When SrCaIrPtSn4 in Amm2 (+1% biaxial strain in the (001) plane, other dimensions held) is calculated with r2SCAN meta-GGA, the electronic density of states near the Fermi level (within about 0.2 eV) is 0.381 states/eV per atom, the strain energy is 3.067 meV per atom and the mean in-plane stress (negative in compression) is 1.975 GPa. When Mn2NiMoO6 in R3 is calculated with r²SCAN-L (remark: doubtful), the electronic density of states near the Fermi level (within about 0.2 eV) is 0.501 states/eV per atom, the electron spin polarization in an energy window around E_F is -68.24 % and the highest spin magnetic moment among all atomic sites is 4.164 μ_B.